Calculated properties

CaH12O6I2 (space group P321) by PBE0@PBE => computed width of the largest electronic gap close to EF 5.194 eV, computed occupied-unoccupied gap 5.194 eV
Sn4Ge4SSe5Te2 (space group Pm) by rev-vdW-DF2 => D_calc 5.706 g/cm^3, average distance from each atom to its closest neighbor 2.665 Å, lattice constant a 9.206 Å, unit-cell parameter b 4.055 Å, c lattice constant 12.18 Å, conventional-cell β 112.1 degrees